Simulation summary

compound	case	functional	remark	result
clean, distorted cubic TaN(100) surface	surface N atom (bonded to 5 Ta, and to Mo of the adsorbate; 0.6 Å below the adsorbate-free surface's top heavy atom) beside intact adsorbed MoO2Cl2, coverage 0.65 per nm²	PBEsol ΔSCF on r²SCAN+rVV10 geometries	its lab check passed, but had no case like this; the thin slab distorts; the surface is metastable, as it has a lower form; the slab is probably too thin, so it may be 0.4 eV off	binding energy Eb of the nitrogen 1s level with respect to the Fermi energy after calibration to one experimental line 398.24 eV; nitrogen 1s core-electron binding energy shift (ΔCEBE) from the same level in the substrate -0.39 eV
elementary step CH2C(C)C(C)CHO* + * → CH2C(C)C(C)CO* + H* on Ru(0001)	-	r²SCAN+rVV10//rev-vdW-DF2	not checked against measurements	surface reaction energy ΔE, each adsorbate in its own cell 0.16 eV
gaseous Mo(CO)3(PMe3)	name: tricarbonyl(trimethylphosphine)molybdenum	ωB97M-V//ωB97X-D3(BJ)	not checked against measurements	VIE 7.21 eV; adiabatic IP 6.79 eV; vertical electron affinity 0.77 eV; EA_adiab 0.88 eV; vertical detachment energy (VDE) of the anion 1.02 eV
hexagonal NbSi2	r2SCAN structure	DFT (PBEsol)	-	Fermi velocity averaged over the Fermi surface 4.55 ×10⁵ m/s
one Mo atom on suspended single-layer 1H-MoS2 with one O substituting for S on the upper side	at the transition state for passing through	r²SCAN+rVV10	-	minimum Mo-Mo distance 2.45 Å; deformation energy, E_def, of the 2D sheet 7.50 eV
wurtzite AlN	substitutional Ni impurity at the Al site (Ni_Al), net spin 2 μB at charge -1 and 1 μB at charge -2	DD-r²SCAN	such barriers missed their lab check, and real ones can be far lower	ΔEb for electron capture, q = -1 (classical, from potential energy curves along the configuration coordinate) 0.06 eV; ΔEb for e⁻ capture (Marcus), initial charge state -1 0.05 eV
the reaction SiI3N(C(CH3)(NCH3))(CH3)* → SiI2N(C(CH3)(NCH3))(CH3)* + I* on Si-terminated IrSi(011) (axes b < a < c)	-	rev-vdW-DF2	this method missed its lab check; a lower, chelated state may have been missed	transition-state energy relative to the adsorbed reactant 0.04 eV
a-HfO2 with a surface OH coverage of 6.7 per nm²	reaction O-H* + Hf(MeCp)2Me(OMe) → O-Hf(MeCp)2Me* + MeOH (Hf(MeCp)2Me(OMe) = methoxo(methyl)bis(methylcyclopentadienyl)hafnium) at a full inhibitor layer of (dimethylamino)trimethylsilane (bound by SiMe3(NMe2) + H* → SiC3H9* + C2H7N; 2.5 per nm²), less one molecule per cell,, 1.19 nm² cell, gas at 10 Pa	transition-state theory on rev-vdW-DF2//r²SCAN+rVV10	not checked against measurements; one patch of a glass that a learned potential made; with estimated vibrations	log10 of the net rate per site in s⁻¹ at 150 °C, ignoring competing reactions -14.0; log10 of the net rate per site in s⁻¹ at 250 °C, ignoring competing reactions -12.4; log10 of the net rate per site in s⁻¹ at 350 °C, ignoring competing reactions -11.2
a single N adatom on Ag(111)	-	DFT (PBEsol)	the same calculation in r2SCAN+rVV10 missed its lab check on barriers	minimum activation energy for surface diffusion by hopping 0.342 eV
(101) face of alpha-cristobalite (SiO2) bearing 4.9 silicon-bonded CH3 groups per square nanometer	surface O atom (bonded to 2 Si, and to Al of the adsorbate; 1.5 Å below the adsorbate-free surface's top heavy atom) beside intact adsorbed AlMe2Cl, coverage 0.61 per nm²	r²SCAN+rVV10	-	internuclear distance of the oxygen-silicon bond 1.69 Å; O–Al(ads) bond length 2.08 Å
gaseous Mo(SiH3O)(OH)Cl2	-	r²SCAN-D4//ωB97X-D3(BJ)	the singlet is spin-contaminated, so the true gap may be twice this	spin-state splitting (singlet minus triplet) 41.1 kJ/mol
BH3 on am-Al2O3 with a surface OH concentration of 7.2×10¹⁴ cm⁻²	coverage 0.90 per nm², intact	RPBE-D3//r²SCAN+rVV10	not checked against measurements; one small patch, and a learned potential made the glass; the surface is metastable, as it has a lower form; a bond of the surface opens	adsorption energy relative to ½ B2H6 -0.48 eV